When ZrTiLiIn (P4mm, tetragonal) is calculated with HSE06, the D(E) averaged from about 0.2 eV below to about 0.2 eV above E_F is 0.343 states/eV per atom. We ran vdW-DF-C09 on Hf3C2N (P-3m1) and found that its D(E) averaged from about 0.2 eV below to about 0.2 eV above E_F is 0.159 states/eV per atom. We ran PBEsol+SOC on CsZn4BiAs2 (P4/mmm, tetragonal) (uniaxial strain ε = -2% along [001]) and found that its D(E) averaged from about 0.2 eV below to about 0.2 eV above E_F is 0.109 states/eV per atom. When SrCuGe (P63/mmc, hexagonal) ((11-20)-plane biaxial strain: +1.6%) is calculated with GGA-PBEsol, the D(E) averaged from about 0.2 eV below to about 0.2 eV above E_F is 0.742 states/eV per atom, the strain energy per atom is 3.027 meV/atom and the average in-plane stress (σ_xx + σ_yy)/2 (tensile > 0) is 1.385 GPa. When MgCd3Se4 (C2/m) is calculated with optB88-vdW, the D(E) averaged from about 0.2 eV below to about 0.2 eV above E_F is 0.167 states/eV per atom. When CoPt2Al4 (R-3m, rhombohedral) ((0001)-plane biaxial strain: +2.4%) is calculated with HSE06, the D(E) averaged from about 0.2 eV below to about 0.2 eV above E_F is 0.140 states/eV per atom, the strain energy per atom is 16.53 meV/atom and the average in-plane stress (σ_xx + σ_yy)/2 (tensile > 0) is 7.429 GPa. When YB2 (I4/mmm, tetragonal) (at the lattice parameters of YC2) is calculated with GGA-PBEsol, the D(E) averaged from about 0.2 eV below to about 0.2 eV above E_F is 0.445 states/eV per atom and the mean magnitude of the group velocity on the Fermi surface is 6.135 10⁵ m/s. We ran r²SCAN on Nb5Hf (C2/m, monoclinic) (uniaxial strain ∥ [100]: -1.5%, transverse dimensions constant) and found that its D(E) averaged from about 0.2 eV below to about 0.2 eV above E_F is 1.395 states/eV per atom. When Ta5Cr (P4/mmm) is calculated with MS-PBEl, the D(E) averaged from about 0.2 eV below to about 0.2 eV above E_F is 1.196 states/eV per atom. When NbRuCo2 (P4/mmm, tetragonal) is calculated with r²SCAN, the D(E) averaged from about 0.2 eV below to about 0.2 eV above E_F is 0.904 states/eV per atom and the mean magnitude of the group velocity on the Fermi surface is 3.551 10⁵ m/s. When HfTiZrPd (P4mm, tetragonal) is calculated with AM05+SOC, the D(E) averaged from about 0.2 eV below to about 0.2 eV above E_F is 0.948 states/eV per atom and the mean magnitude of the group velocity on the Fermi surface is 2.922 10⁵ m/s. We ran r²SCAN+rVV10+SOC on TiMoS2Te2 (P-6m2, hexagonal) and found that its D(E) averaged from about 0.2 eV below to about 0.2 eV above E_F is 0.784 states/eV per atom, its largest local magnetic moment (spin contribution) is 0.068 μB and its largest single-atom μ_orb (magnitude) is 0.008 μB. When rock-salt CdO is calculated with WC, the D(E) averaged from about 0.2 eV below to about 0.2 eV above E_F is 0.237 states/eV per atom and the mean magnitude of the group velocity on the Fermi surface is 2.338 10⁵ m/s. We ran r²SCAN+D3(BJ) on Ag2AuCu (P4/mmm, tetragonal) and found that its D(E) averaged from about 0.2 eV below to about 0.2 eV above E_F is 0.251 states/eV per atom and its mean magnitude of the group velocity on the Fermi surface is 10.57 10⁵ m/s. We ran GGA-PBEsol on EuB2 (I4/mmm, tetragonal) (at the lattice parameters of EuC2) and found that its D(E) averaged from about 0.2 eV below to about 0.2 eV above E_F is 1.287 states/eV per atom, its mean magnitude of the group velocity on the Fermi surface is 2.206 10⁵ m/s, its spin polarisation of the electronic states near the Fermi level is 59.94 % and its largest local magnetic moment (spin contribution) is 6.277 μB. We ran r²SCAN on WMo2 (P-1) (-3% biaxial strain in the (010) plane) and found that its D(E) averaged from about 0.2 eV below to about 0.2 eV above E_F is 0.522 states/eV per atom, its strain energy per atom is 46.30 meV/atom and its average in-plane stress (σ_xx + σ_yy)/2 (tensile > 0) is -16.07 GPa.